Simulation summary

[r2SCAN+D3(BJ)] Hf2Sn3S4Se6 in P3m1, -1.5% biaxial strain in the (0001) plane: a-axis length = 3.679 angstrom, unit-cell parameter c = 30.79 angstrom, density ρ = 6.053 g/cm3, mean distance to the closest neighbouring atom = 2.617 angstrom, distance from hafnium to the closest atom in its first coordination shell = 2.547 angstrom, maximum first-shell Hf–neighbour separation r_max = 2.648 angstrom
[DFT-HSE06] Hf2FePtSb2 in I-42d, no. 122, -1.2% biaxial strain in the (001) plane: a-axis length = 6.127 angstrom, unit-cell parameter c = 12.38 angstrom, density ρ = 12.17 g/cm3, mean distance to the closest neighbouring atom = 2.627 angstrom, distance from hafnium to the closest atom in its first coordination shell = 2.618 angstrom, maximum first-shell Hf–neighbour separation r_max = 3.242 angstrom
[HSE06+D3] HRhS2 in Pmn21, +1.6% biaxial strain in the (010) plane: a-axis length = 3.580 angstrom, length of lattice vector b = 7.660 angstrom, unit-cell parameter c = 4.665 angstrom, density ρ = 4.363 g/cm3, mean distance to the closest neighbouring atom = 1.852 angstrom, distance from rhodium to the closest atom in its first coordination shell = 2.363 angstrom
[DFT-PBEsol] Mn7Ru in I4/mmm, no. 139: a-axis length = 3.564 angstrom, unit-cell parameter c = 13.97 angstrom, density ρ = 9.086 g/cm3, mean distance to the closest neighbouring atom = 2.454 angstrom